Simulation summary

formula, symmetry, case, observed, functional, remark, static relative permittivity
LiNbO3-type ZnSnO3, R3c, "+2.25% uniaxial strain along [0001], other dimensions held", -, PBEsol, doubtful, 17.8
tetragonal Cs2Na2Mg4SbAs3, I4mm, "-3.6% biaxial strain in the (001) plane, other dimensions held", -, r²SCAN, -, 10.8
triclinic Mg4Si3GeN8, P1, -1.2% uniaxial strain along [010], -, r²SCAN, -, 8.4
scheelite-type BaWO4, I41/a, -1% biaxial strain in the (001) plane, "unstrained BaWO4 (scheelite, I41/a): static permittivity 8.1 (ceramic, at microwave frequency)", PBEsol, -, 9.3